First-principles data

crystal  space group  system  functional  remark  result
LaPtGe(110) surface  I4_1md, no. 109  7.6 Å slab  r2SCAN+rVV10  doubtful: it includes the strain energy of another functional's geometry  surface energy 1.28 J/m²
Be3CdS3Se  R3m  -  HSE03  -  calculated band gap 1.45 eV